Calculated properties

| Formula | Case | Functional | Remark | Result |
|---|---|---|---|---|
| O/TiN(111) (1 ML in bulk-continuation N sites, 1/3 of the O present as OH) | N atom (in C2H7N, which has no bond to the surface; bonded to H and 2 C) of reacted Sn(NMe2)4 (split into C6H20N3Sn (with H2 from the slab, with no bond to the surface) and C2H7N (with H from the slab, with no bond to the surface)), adsorbate coverage of 1.08 per nm² | PBEsol ΔSCF on r²SCAN+rVV10 geometries | its lab check passed, but had no case like this; an idealized termination; other products may be lower; the hole is probably overscreened in this small cell | N 1s core-level binding energy relative to E_F (calibrated against one experimental peak) 399.62 eV; nitrogen 1s core-electron binding energy shift (ΔCEBE) from the same level in the substrate 2.19 eV |
| clean monoclinic ZrO2(-111) surface | N atom (in C3H8N; bonded to 2 C, and to Zr of the surface) of the adsorbed product of the step Hf(NEtMe)4 → Hf(NEtMe)3* + NEtMe*, adsorbate coverage of 0.75 per nm² | r²SCAN ΔSCF on r²SCAN+rVV10 geometries | its lab check passed, but had no case like this; the product may have lower forms | N 1s BE (vs. E_vac of the adsorbate-free surface, one-point calibration to experiment) 401.91 eV |
| clean (111) surface of iridium | N atom (in C6H18N3Sn; bonded to 2 C and Sn) of reacted Sn(NMe2)4 (split into C6H18N3Sn (on Ir) and C2H6N (on Ir)), adsorbate coverage of 0.98 per nm² | r²SCAN ΔSCF on r²SCAN+rVV10 geometries | its lab check passed, but had no case like this; other products may be lower; the hole is probably overscreened in this small cell; a charge-transfer final state, so the main line may lie higher | N 1s core-level binding energy relative to E_F (calibrated against one experimental peak) 398.04 eV |
| α-cristobalite SiO2(101) with 4.9 single silanols per nm² | N atom (in C8H23HfN4; bonded to N, 2 C and Hf) of the adsorbed product of the step O-Hf(NEtMe)3* + Me2NNH2 → O-Hf(NEtMe)2(NHNMe2)* + HNEtMe (earlier: Hf(NEtMe)4 binds at O-H and loses NEtMe as HNEtMe), coverage 0.61 per nm² | HSE06 ΔSCF on r²SCAN+rVV10 geometries | its lab check passed, but had no case like this; the product may have lower forms | N 1s BE (vs. E_vac of the adsorbate-free surface, one-point calibration to experiment) 405.89 eV |
| clean AlN(10-10) | surface N atom (bonded to 3 Al, and to B of the adsorbate; level with the adsorbate-free surface's top heavy atom) beside reacted BCl3 (split into BCl2 (on Al and N) and Cl (on Al)), adsorbate coverage of 1.08 per nm² | HSE06 ΔSCF on r²SCAN+rVV10 geometries | its lab check passed, but had no case like this; other products may be lower | N 1s BE (vs. E_vac of the adsorbate-free surface, one-point calibration to experiment) 402.93 eV; nitrogen 1s core-electron binding energy shift (ΔCEBE) from the same level in the substrate 1.81 eV |
| clean (110) surface of tungsten | N atom (bonded to 3 C, and to W of the surface; one of 2 alike) of intact adsorbed 1,3-dimethylimidazol-2-ylidene, adsorbate coverage of 0.88 per nm² | r²SCAN ΔSCF on r²SCAN+rVV10 geometries | its lab check passed, but had no case like this | N 1s core-level binding energy relative to E_F (calibrated against one experimental peak) 400.17 eV |
| amorphous HfO2 with 6.7 OH per nm² | N atom (in C6H18HfN3; bonded to 2 C and Hf; accepting an H bond from O; one of 2 alike) of the adsorbed product of the step O-H* + Hf(NMe2)4 → O-Hf(NMe2)3* + HNMe2, coverage 0.84 per nm² | PBEsol ΔSCF on r²SCAN+rVV10 geometries | its lab check passed, but had no case like this; one small patch, and a learned potential made the glass; the product may have lower forms | N 1s BE (vs. E_vac of the adsorbate-free surface, one-point calibration to experiment) 402.24 eV |
| gaseous tricarbonyl(nitrosyl)cobalt (Co(CO)3(NO)) | N atom (bonded to O and Co), isolated gas-phase molecule | PBEsol ΔSCF on r²SCAN+rVV10 geometries | - | vacuum-referenced N 1s core-level binding energy calibrated against one experimental peak 408.57 eV; N 1s CLS relative to N coordinated to 3 H in an isolated NH3 molecule 3.05 eV |
| half-monolayer (2×1) phase of O in triply coordinated sites on Mo(110) | N atom (in NH2; bonded to 2 H, and to 2 Mo of the surface) of the adsorbed product of the step NH3 → NH2* + H* (NH3 dissociates at a bond to H), adsorbate coverage of 0.89 per nm² | RPBE ΔSCF on r²SCAN+rVV10 geometries | the product may have lower forms | N 1s core-level binding energy relative to E_F (calibrated against one experimental peak) 398.05 eV |
| clean (111) surface of rhodium | N atom (bonded to N) of intact adsorbed N2, adsorbate coverage of 1.01 per nm² | r²SCAN ΔSCF on r²SCAN+rVV10 geometries | - | N 1s core-level binding energy relative to E_F (calibrated against one experimental peak) 398.96 eV |
| NH2/NH-terminated β-Si3N4(0001) with 6.0 NH2 nm⁻² and 6.0 NH nm⁻² | surface N atom (bonded to 2 Si, and to Al of the adsorbate; 1.4 Å below the adsorbate-free surface's top heavy atom) beside the adsorbed product of the step N-AlMe(OiPr)* + NH3 → N-Al(NH2)(OiPr)* + CH4 (earlier: AlMe2(OiPr) monomer binds at N-H and loses Me as CH4), adsorbate coverage of 0.67 per nm² | HSE06 ΔSCF on r²SCAN+rVV10 geometries | its lab check passed, but had no case like this; the product may have lower forms | N 1s BE (vs. E_vac of the adsorbate-free surface, one-point calibration to experiment) 399.97 eV; nitrogen 1s core-electron binding energy shift (ΔCEBE) from the same level in the substrate -0.46 eV |
| bare NiAl(110) | N atom (bonded to 2 H and C, and to Al of the surface) of intact adsorbed aniline, coverage 1.08 per nm² | r²SCAN ΔSCF on r²SCAN+rVV10 geometries | its lab check passed, but had no case like this | N 1s core-level binding energy relative to E_F (calibrated against one experimental peak) 400.54 eV |
| bare NiSi(010), in the setting Pnma, whose b is the shortest axis | N atom (bonded to 2 C, and to Si of the surface) of intact adsorbed pyridine, coverage 0.89 per nm² | r²SCAN ΔSCF on r²SCAN+rVV10 geometries | its lab check passed, but had no case like this; the thin slab distorts; the surface is metastable, as it has a lower form | N 1s core-level binding energy relative to E_F (calibrated against one experimental peak) 398.88 eV |
| CoSi2(111) without adsorbates, its outer trilayer consisting of one Co plane between two Si planes | N atom (in N2; bonded to N) of reacted N2O (split into N2 (on Co) and O (on Si)), adsorbate coverage of 0.91 per nm² | RPBE ΔSCF on r²SCAN+rVV10 geometries | its lab check passed, but had no case like this; other products may be lower | N 1s core-level binding energy relative to E_F (calibrated against one experimental peak) 398.47 eV |
| clean RuAl(110) | N atom (bonded to H and 2 C, and to Ru of the surface) of intact adsorbed HNEt2, adsorbate coverage of 1.00 per nm² | r²SCAN ΔSCF on r²SCAN+rVV10 geometries | its lab check passed, but had no case like this | N 1s core-level binding energy relative to E_F (calibrated against one experimental peak) 400.05 eV |
| amorphous InGaZnO4 with 6.9 OH per nm² | N atom (bonded to 2 C and Sn) of intact adsorbed Sn(NMe2)4, coverage 0.86 per nm² | r²SCAN ΔSCF on r²SCAN+rVV10 geometries | its lab check passed, but had no case like this; one small patch, and a learned potential made the glass; the surface is metastable, as it has a lower form; at best metastable, as a reacted form is lower | N 1s BE (vs. E_vac of the adsorbate-free surface, one-point calibration to experiment) 403.05 eV |
| bare hexagonal La2O3(0001) surface | N atom (in C2H6N; bonded to 2 C, and to 2 La of the surface) of the adsorbed product of the step Hf(NMe2)4 → Hf(NMe2)3* + NMe2*, adsorbate coverage of 0.83 per nm² | PBEsol ΔSCF on r²SCAN+rVV10 geometries | its lab check passed, but had no case like this; the product may have lower forms; a little less sure, as it converged slowly | N 1s BE (vs. E_vac of the adsorbate-free surface, one-point calibration to experiment) 402.01 eV |
| Ru(0001) surface with a 1/4 ML p(2×2) oxygen adlayer in hcp hollow sites | N atom (in C6H14NSi; bonded to 2 C and Si) of reacted SiH3(NiPr2) (split into C6H14NSi (on O and Ru) and 3 × H (on Ru)), adsorbate coverage of 0.99 per nm² | r²SCAN ΔSCF on r²SCAN+rVV10 geometries | its lab check passed, but had no case like this; other products may be lower | N 1s core-level binding energy relative to E_F (calibrated against one experimental peak) 397.60 eV |
| GaN(0001) with NH3 adsorbed on a quarter of the first-layer Ga atoms and NH2 on all the others | - | r²SCAN ΔSCF on r²SCAN+rVV10 geometries | its lab check passed, but had no case like this; the slab has an unscreened polarization field | N 1s core-level binding energy of an interior atom about 6 Å below the surface (relative to vacuum, calibrated against one experimental peak) 400.94 eV |
| clean Ge(100)-p(2×2) with buckled dimers | N atom (in C2H6N; bonded to 2 C, and to Ge of the surface) of the adsorbed product of the step SiMe3(NMe2) → SiMe3* + NMe2*, adsorbate coverage of 0.78 per nm² | HSE06 ΔSCF on r²SCAN+rVV10 geometries | its lab check passed, but had no case like this; the product may have lower forms | N 1s BE (vs. E_vac of the adsorbate-free surface, one-point calibration to experiment) 402.45 eV |
| o-phase Hf0.5Zr0.5O2 MIM stack (TiN(111) electrodes, O excess of 5.6 atoms nm⁻²) | mean line of the regular N atoms inside the electrode in a stack | r²SCAN ΔSCF | one small model of the interface; the oxide has a head-to-head domain wall | N 1s core-level binding energy referenced to E_F and calibrated against one experimental peak 396.98 eV |
| amorphous Al2O3 with 7.2 OH per nm² | N atom (in C6H19AlN3; bonded to 2 C and Al; accepting an H bond from O) of reacted Al(NMe2)3 (turned into C6H19AlN3 (with H from the slab, on Al and O)), coverage 0.90 per nm² | PBEsol ΔSCF on r²SCAN+rVV10 geometries | its lab check passed, but had no case like this; one small patch, and a learned potential made the glass; the surface is metastable, as it has a lower form; other products may be lower | N 1s BE (vs. E_vac of the adsorbate-free surface, one-point calibration to experiment) 403.48 eV |
| clean (111) surface of aluminum | N atom (bonded to 3 Al of the surface) of adsorbed atomic N, adsorbate coverage of 0.91 per nm² | r²SCAN ΔSCF on r²SCAN+rVV10 geometries | its lab check passed, but had no case like this | N 1s core-level binding energy relative to E_F (calibrated against one experimental peak) 395.52 eV |
| SiO2/Si(001) interface | added N atom (bonded to 3 Si at 1.79 to 1.85 Å; 1.2 Å into the Si from the interface) at a Si dangling bond (backed by three Si, a model of the Pb1 centre) with N in place of the Si (charge 0; 1.2 Å into the Si from the interface) in a stack | r²SCAN ΔSCF on HSE06 geometries | atoms' shifts narrowly missed their lab check; one small model of the interface | N 1s core-level binding energy referenced to the Si VBM, calibrated against one measured line 397.50 eV |
| gaseous (dimethylamino)trimethylsilane (SiMe3(NMe2)) | N atom (bonded to 2 C and Si), isolated gas-phase molecule | r²SCAN ΔSCF on r²SCAN+rVV10 geometries | - | vacuum-referenced N 1s core-level binding energy calibrated against one experimental peak 403.73 eV; N 1s CLS relative to N coordinated to 3 H in an isolated NH3 molecule -1.79 eV; initial-state part of BE(N 1s) − BE(1s of N bonded to 3 H in NH3 gas) -0.16 eV; N 1s final-state shift (screening part only) vs. N bonded to 3 H in NH3(g) -1.63 eV |
| Si(100)-(2×1) with every dimer capped by one NH2 and one H, the NH2 groups aligned on one side of the row | surface N atom (bonded to 2 H, and to C of the adsorbate; donating an H bond to N; 0.9 Å above the adsorbate-free surface's top heavy atom) beside reacted CO (turned into CH2NO (with NH2 from the slab, on Si)), adsorbate coverage of 0.85 per nm² | r²SCAN ΔSCF on r²SCAN+rVV10 geometries | other products may be lower | N 1s BE (vs. E_vac of the adsorbate-free surface, one-point calibration to experiment) 403.54 eV |
| gaseous methylamine (MeNH2) | N atom (bonded to 2 H and C), isolated gas-phase molecule | PBEsol ΔSCF on r²SCAN+rVV10 geometries | - | vacuum-referenced N 1s core-level binding energy calibrated against one experimental peak 405.15 eV; N 1s CLS relative to N coordinated to 3 H in an isolated NH3 molecule -0.37 eV |
| gaseous imidazole | N atom (bonded to 2 C), isolated gas-phase molecule | PBEsol ΔSCF on r²SCAN+rVV10 geometries | - | vacuum-referenced N 1s core-level binding energy calibrated against one experimental peak 404.44 eV; N 1s CLS relative to N coordinated to 3 H in an isolated NH3 molecule -1.08 eV |
| gaseous tris(dimethylamino)phosphine (P(NMe2)3) | N atom (bonded to 2 C and P; one of 3 alike), isolated molecule | RPBE ΔSCF on r²SCAN+rVV10 geometries | - | vacuum-referenced N 1s core-level binding energy calibrated against one experimental peak 403.88 eV; N 1s CLS relative to N coordinated to 3 H in an isolated NH3 molecule -1.64 eV |
| gaseous nitrogen trifluoride (NF3) | N atom (bonded to 3 F), isolated gas-phase molecule | HSE06 ΔSCF on r²SCAN+rVV10 geometries | - | vacuum-referenced N 1s core-level binding energy calibrated against one experimental peak 414.52 eV; N 1s CLS relative to N coordinated to 3 H in an isolated NH3 molecule 9.00 eV |
| clean (0001) surface of cobalt | N atom (in N2; bonded to N, and to Co of the surface) of reacted N2O (split into N2 (on Co) and O (on Co)), adsorbate coverage of 1.19 per nm² | RPBE ΔSCF on r²SCAN+rVV10 geometries | other products may be lower | N 1s core-level binding energy relative to E_F (calibrated against one experimental peak) 400.02 eV |